Computed values

| crystal | symmetry | theory | result |
|---|---|---|---|
| Cs6Te2Se | Immm, No. 71 | r²SCAN+rVV10 shifted to the HSE06 gap | calculated onset above band gap 0.49 eV; onset of direct absorption at 10 per μm 3.46 eV; direct absorption at 589 nm 0.00 per μm; efficiency of an ideal solar cell 0.5 μm thick by direct absorption 2.9 % |
| RbCrReO6 | C2, No. 5 | HSE06 hybrid DFT | calculated least direct gap 2.60 eV; calculated band gap with spin-orbit coupling 2.58 eV |